DFT results

hybrid DFT (HSE06) predicts that interstitial fluorine in amorphous indium gallium zinc oxide (In:Ga:Zn = 5:1:3) (site occupied as fluoride at defect charge -1, In cations 2.16, 2.16 and 2.40 Å from F, electron chemical potential at the CBM, ½F₂ reference state) (remark: a learned potential made the glass; not checked against measurements; one site in one model; includes a lasting rearrangement of the glass) has a formation energy (charge -1) of -2.57 eV. DFT (r2SCAN) gives an O atom (bonded to 1 In, 2 Ga and 1 Zn; 3.34 Å from the defect) at interstitial H (charge +1; as a hydroxyl; nearest metals Ga at 2.3 Å, Zn at 2.6 Å, Zn at 2.7 Å, Ga at 2.9 Å and In at 3.1 Å) in low-density non-crystalline InGaZnO₄ (mass density 5.53 g/cm³) (remark: not checked against measurements; a learned potential made the glass; without the cell's charged background, about 0.2 eV higher per unit of positive charge; with the core hole its sign may differ) an initial-state O 1s binding-energy shift (relative to its element's mean in the defect-free film) of 0.23 eV and an initial-state O 1s binding-energy shift (relative to the same atom without the defect) of 0.04 eV. r2SCAN molecular dynamics gives the N recoil in N4 Si3 (β-Si₃N₄ structure type, [-0.01 0.26 -0.26 -1] recoil from a site on a threefold rotation axis with 3-fold silicon coordination, directed 64° away from a bonded neighbour, nitrogen atom 2.4 Å ahead lying 1.5 Å off the initial line of flight, 182-atom supercell at 0 K) (remark: not checked against measurements) a threshold displacement energy (for any lasting damage) of 16.4 eV and a threshold displacement energy (for a Frenkel pair, not necessarily of the struck atom) of 16.4 eV. ωB97M(2)//PBE0-D3(BJ) predicts that the gas-phase reaction Ti(NH2)(NMe2)3 → Ti(NH2)(NMe2)2 + NMe2 (remark: not checked against measurements) has a bond dissociation enthalpy at 298 K of 335.3 kJ/mol. DD-PBE0 on HSE06 geometries predicts that the B_Si-Ge_Si complex in alpha-quartz SiO₂ (charge 0, spin 1/2, about C1 symmetry, nucleus: Si with 4 O at 1.61 to 1.62 Å, 3.92 Å from the atom with the most spin) (remark: the isotropic part lacks core polarization) has an isotropic ²⁹Si hyperfine coupling a of 0.42 MHz and an axial ²⁹Si hyperfine coupling b (A∥ = a + 2b) of -0.25 MHz. B2GP-PLYP-D3(BJ)//ωB97X-D3(BJ) gives the gas-phase dissociative ionization e⁻ + CCl → C + Cl⁺ + 2 e⁻ (remark: not checked against measurements) a thermochemical threshold energy at 0 K of 16.91 eV. LAK ΔSCF on r2SCAN geometries predicts that an In atom (with a share of the trapped electrons; neighbours O at 2.22, 2.33 and 2.38 Å; nearest metal Zn at 3.20 Å; 1.74 Å from the defect) at an O vacancy (charge 0; the missing O was bonded to 2 In and 1 Zn; nearest metals In at 1.7 Å, Zn at 2.0 Å, In at 2.2 Å, In at 3.1 Å and Zn at 3.8 Å) in amorphous In-Zn oxide (In:Zn = 1:1) (remark: not checked against measurements; a learned potential made the glass) has a core-level In 3d binding-energy shift (relative to its element's mean in the defect-free film) of -0.09 eV. r2SCAN ΔSCF on r2SCAN+rVV10 geometries predicts that a C atom (bonded to 3 H and C; one of 3 alike) of intact adsorbed dicobalt hexacarbonyl tert-butylacetylene on O-covered Ir(111) (0.25 ML, fcc sites, 2×2) (adsorbate coverage of 0.98 per nm²) (remark: not checked against measurements; at best metastable, as a reacted form is lower) has a core-level C 1s binding-energy shift (relative to C bonded to 3 H and C in gaseous CCTBA, after adding the adsorbate-free surface's work function) of -0.92 eV, an initial-state part of the C 1s shift (relative to C bonded to 3 H and C in gaseous CCTBA, after adding the adsorbate-free surface's work function) of 0.65 eV and a final-state (screening) part of the C 1s shift (relative to C bonded to 3 H and C in gaseous CCTBA, after adding the adsorbate-free surface's work function) of -1.57 eV. harmonic transition-state theory on rev-vdW-DF2 predicts that acac loss from adsorbed RuO(acac), giving RuO* + acac*, on Ru(10-15) (acac: acetylacetonate) (remark: this method missed its lab check on barriers) has a log10 of the forward rate constant in s⁻¹ (200 °C) of 3.9, a log10 of the forward rate constant in s⁻¹ (300 °C) of 5.6, a log10 of the forward rate constant in s⁻¹ (400 °C) of 6.8 and a log10 of the backward rate constant in s⁻¹ (300 °C, per site at unit coverages) of 2.4. r2SCAN+rVV10 gives the reaction Al-O + NH3 → Al-NH2 + H-O of one molecule with one Al-O bond in glassy Al₂O₃ (after reaction at one 1.83 Å bond chosen for a low-lying TS, a site with 5 O neighbors on the attacked Al and 3 Al on the leaving O, at 118° and 148° to the bond) (remark: a learned potential made the glass; other bonds change too) a distance from the attacked Al to the leaving O of 2.82 Å, a distance from the attacked Al to the molecule's N of 1.90 Å, a distance from the molecule's N to the transferred H of 2.50 Å and a distance from the leaving O to the transferred H of 0.97 Å. r2SCAN-D4//ωB97X-D3(BJ) predicts that the gas-phase reaction HfCpCl3 + SiH(OSiH3)3 → Hf(Si(OSiH3)3)Cl3 + CpH (second reactant: a molecular model of a hydride; surface modeled: silica) (remark: not checked against measurements; the new group bends back onto the metal, which a surface may not allow) has a reaction enthalpy at 298 K of 233.2 kJ/mol. rev-vdW-DF2 gives the band of the antisymmetric Si-C stretch of CH3 bonded to Si (mixed with the rock of CH3 bonded to Si; one mode per cell) at the reacting site after the step SiMe3(NMe2) → SiMe3* + NMe2* on bare AlN(10-10) (0.9 nm² supercell) (remark: the product may have lower forms) a mean length of the stretching bonds of 1.879 Å. ωB97M-V//PBE0-D3(BJ) predicts that the gas-phase reaction GeMe3(OSiH3) → GeMe2(OSiH3) + Me has a bond dissociation enthalpy at 298 K of 337.7 kJ/mol, a Gibbs energy of reaction at 298 K and 1 bar of 289 kJ/mol, a Gibbs energy of reaction at 500 K and 1 bar of 256 kJ/mol and a Gibbs energy of reaction at 700 K and 1 bar of 223 kJ/mol. optB88-vdW//rev-vdW-DF2 predicts that CH₂NH₂* → CH₂* + NH₂* on Ni(111) (remark: the same calculation in rev-vdW-DF2 missed its lab check) has an activation barrier from the adsorbed reactant of 1.15 eV. rev-vdW-DF2 on r2SCAN+rVV10 geometries predicts that one magnesium atom on a free-standing graphene sheet with a single carbon vacancy (remark: not checked against measurements) has a barrier to pass through the sheet from where it lands of 2.78 eV. r2SCAN+rVV10 gives a top Sn atom (originally bonded to 6 F) carrying 2 py (py = pyridine) on (001) SnF₄ (surface unit cell of 1.65 nm²) (remark: a state may be metastable) a Bader charge of the Sn atom of 2.71 e, a total Bader charge of the ligands of 0.49 e, an outward displacement of the Sn atom of 0.41 Å, a length of the Sn atom's shortest bond to the surface of 2.00 Å and a number of the Sn atom's remaining bonds to the surface of 4. scalar-relativistic r2SCAN predicts that a free pair of neutral magnesium and hafnium atoms (lowest state identified, negative values mean the hafnium end is negative) has a dipole moment (1.2 Å apart) of 1.84 D, a dipole moment (1.3 Å apart) of 1.86 D, a dipole moment (1.4 Å apart) of 1.18 D, a dipole moment (1.5 Å apart) of 1.47 D, a dipole moment (1.6 Å apart) of 1.41 D and a dipole moment (1.8 Å apart) of 1.38 D. ωB97M-V//ωB97X-D3(BJ) predicts that the gas-phase dissociative ionization e⁻ + WO2Me2 → WO2Me⁺ + CH3 + 2 e⁻ (remark: not checked against measurements) has a thermochemical threshold energy at 0 K of 12.27 eV. r2SCAN+rVV10 gives (Na, Ga)-codoped w-ZnO with Na on 4.17% and Ga on 4.17% of cation sites (stress-free, Zn₄₄Na₂Ga₂O₄₈ SQS supercell, one configuration) (remark: not checked against measurements) a longitudinal sound speed along c at open circuit of 6.41 km/s. r2SCAN + Boltzmann transport gives single Cl atom adsorbed on the fcc Rh(110) surface in each periodic cell (periodic surface cell of 123 Å²) (remark: this method missed its lab check) a diffuseness 1 - p of electron scattering (share of drift momentum lost, 0 if specular) of 0.580, an added resistivity times thickness per surface of a thick film (averaged over current directions) of 3.46 μΩ cm nm, an added resistivity times thickness per surface of a thick film (current along [1-10]) of 2.67 μΩ cm nm, an added resistivity times thickness per surface of a thick film (current along [001]) of 4.25 μΩ cm nm, a diffuse-scattering cross-section per defect of 8.9 Å² and a rise in resistivity times thickness over the clean surface's, scaled to one defect per nm² of 0.53 μΩ cm nm. RPA@PBEsol//r2SCAN+rVV10 gives acetylacetone (enol) adsorbed on amorphous HfO2 with 6.7 F per nm² (intact molecule, surface coverage 0.84 nm^-2) (remark: not checked against measurements; one small patch, and a learned potential made the glass; the surface is metastable, as it has a lower form) an adsorption energy (negative if bound) of -1.50 eV. r2SCAN ΔSCF on r2SCAN+rVV10 geometries predicts that a surface Co atom (bonded to H and 9 Co; level with the adsorbate-free surface's top heavy atom; one of 4 alike) beside reacted SiH3(NiPr2) (split into C6H15NSi (on Co) and 2 × H (on Co)) on adsorbate-free Co (0001) facet (adsorbate coverage of 1.19 per nm²) (remark: its lab check passed, but had no case like this; its calibration, in a metal, may not carry over; other products may be lower; about the mean of a spin-split line) has a core-level Co 2p3/2 binding energy (from the Fermi level, calibrated to one measured line) of 778.38 eV. DFT (r2SCAN) gives La on Hf's site next to interstitial H in HfZrO4 (Pc) (polar orthorhombic phase, Hf and Zr in alternate (001) planes, charge 0, C1 symmetry, atom: the defect's H, with 1 O, 1 Zr, 1 Hf and 1 La as neighbours) a single-atom (Einstein) wavenumber (stiffest axis, with all other atoms held) of 3478 cm-1, a single-atom (Einstein) wavenumber (middle axis, with all other atoms held) of 922 cm-1 and a single-atom (Einstein) wavenumber (softest axis, with all other atoms held) of 666 cm-1. DFT (r2SCAN) gives H migration by the interstitial mechanism in Pd2Si (P-62m) (at the highest saddle for diffusion within the (001) plane, H next to 3 Pd and 2 Si) a Bader charge of H of -0.16 e and a Bader volume of H of 3.4 Å³. DFT-PBEsol predicts that perovskite CaTiO3 with 1 Mg for Ti and 2 Ta for Ti in 8 formula units (lowest arrangement found, stress-free, space group P1, pseudocubic axes a ≤ b ≤ c, single domain at 0 K and fixed strain) (remark: the same calculation in r2SCAN+rVV10 missed its lab check; the cell is polar, so this may be a frozen ferroelectric's response; r2SCAN+rVV10 overestimates undoped CaTiO3's permittivity) has a lowest principal static permittivity of 58.7, a middle principal static permittivity of 132 and a highest principal static permittivity of 166. DD-r2SCAN gives the B_C-N_C complex in beta-SiC (lowest formation energy configuration for each q) (remark: not checked against measurements) a lowest principal value of the elastic dipole (positive if it expands the crystal) (charge 0) of 3.0 eV, a middle principal value of the elastic dipole (positive if it expands the crystal) (charge 0) of 3.2 eV and a highest principal value of the elastic dipole (positive if it expands the crystal) (charge 0) of 3.7 eV. DD-PBE0 on HSE06 geometries predicts that Zrᵢ in monoclinic ZrO₂ (charge +1, spin 1/2, about C1 symmetry, nucleus: Zr with 7 O at 2.06 to 2.33 Å and 1 Zr at 2.57 Å, 2.57 Å from the atom with the most spin) (remark: not checked against measurements) has a quadrupole coupling eQVzz/h of ⁹¹Zr of 47.2 MHz. DFT-PBEsol gives Cu substituting for Al at the coincidence interface of Al-terminated θ-CuAl2(001) with O-terminated α-quartz SiO2(0001) (one antisite atom per 1.08 nm², matched at 3:5 surface cells, rotated by 15°, SiO2 strained by 3.5% and -0.4%) (remark: the same calculation in r2SCAN missed its lab check; an idealized interface, with no sites tried inside the SiO2; the partner has distorted; a lower structure may exist; the conductor would break within itself first; the fracture surfaces are metastable; the bare oxygen-rich face may have a lower form) a Rice-Wang change in the work of separation per antisite atom (negative if embrittling) (antisite atom on the CuAl2 fracture surface) of 0.12 eV. HSE06-D3(BJ)//r2SCAN+rVV10 predicts that the reaction Ga(NMe2)* + F* + HNMe2(g) → Ga(NMe2)2* + HF(g) at a top Ga atom (originally bonded to 3 F and 2 O) on F-terminated β-Ga₂O₃(010) (11.6 F/nm²) (surface unit cell of 1.37 nm²) (remark: not checked against measurements; a state may be metastable; the surface is metastable, as it has a lower form) has a reaction energy of the ligand's uptake of 0.42 eV. r2SCAN + Boltzmann transport with a constant mean free path gives Mo2 S2 Sb1 (No. 11) (r2SCAN cell and atomic positions, with c > a > b) (remark: this method missed its lab check; so anisotropic that a polycrystal's value can lie far from the mean) an apparent carrier density from the size of the mean Hall coefficient at 295 K of 1.48 ×10²² cm⁻³ and a Hall mobility at 295 K per nm of mean free path of 1.51 cm²/(V s). optB88-vdW//rev-vdW-DF2 gives COOH* dissociation to COH* + O* at the (110) surface of molybdenum (remark: the same calculation in rev-vdW-DF2 missed its lab check) an activation barrier from the adsorbed reactant of 0.29 eV. ωB97M-V//ωB97X-D3(BJ) gives Mo(CO)₃(PH₃)⁺ → PH₃⁺ + Mo(CO)₃ (gas phase) (remark: not checked against measurements; far from the other functionals) a dissociation energy at 0 K of 3.84 eV.